First-principles data

| compound | system | functional | remark | total electron-impact ionization cross section at 70 eV [Å²] | total electron-impact ionization cross section at 100 eV [Å²] | total electron-impact ionization cross section at 200 eV [Å²] | total electron-impact ionization cross section at 500 eV [Å²] | total electron-impact ionization cross section at 1000 eV [Å²] |
|---|---|---|---|---|---|---|---|---|
| gaseous ReI3 | name: rhenium triiodide | binary-encounter-Bethe (BEB) theory on Hartree-Fock orbitals with an ωB97M-V threshold | not checked against measurements; Hartree-Fock's electronic state may differ from DFT's | 19.4 | 17.9 | 13.2 | 7.38 | 4.38 |
| gaseous GaCl2(NEt2) | name: dichloro(diethylamido)gallium | binary-encounter-Bethe (BEB) theory on Hartree-Fock orbitals with an ωB97M-V threshold | not checked against measurements | 20.9 | 20.5 | 16.4 | 9.80 | 6.02 |
| gaseous IrOBr3 | name: tribromooxoiridium | binary-encounter-Bethe (BEB) theory on Hartree-Fock orbitals with an ωB97M-V threshold | not checked against measurements; Hartree-Fock's electronic state may differ from DFT's | 16.7 | 16.2 | 12.7 | 7.46 | 4.52 |
| gaseous ZnMe2(py) | name: dimethyl(pyridine)zinc | binary-encounter-Bethe (BEB) theory on Hartree-Fock orbitals with an ωB97M-V threshold | not checked against measurements | 20.7 | 20.3 | 16.5 | 10.1 | 6.24 |
| gaseous PbH2 | name: lead dihydride | binary-encounter-Bethe (BEB) theory on Hartree-Fock orbitals with an ωB97M-V threshold | not checked against measurements; too low, as an outer core shell is left out | 5.56 | 4.94 | 3.44 | 1.83 | 1.06 |
| gaseous ZrHF2 | name: difluorohydridozirconium | binary-encounter-Bethe (BEB) theory on Hartree-Fock orbitals with an ωB97M-V threshold | not checked against measurements; Hartree-Fock's electronic state may differ from DFT's | 6.26 | 6.39 | 5.50 | 3.48 | 2.18 |
| gaseous TiCl3(NHMe) | name: trichloro(methylamido)titanium | binary-encounter-Bethe (BEB) theory on Hartree-Fock orbitals with an ωB97M-V threshold | not checked against measurements; Hartree-Fock's electronic state may differ from DFT's | 16.7 | 16.3 | 13.0 | 7.61 | 4.61 |
| gaseous GaHBr | name: bromohydridogallium | binary-encounter-Bethe (BEB) theory on Hartree-Fock orbitals with an ωB97M-V threshold | not checked against measurements | 7.71 | 7.24 | 5.56 | 3.31 | 2.06 |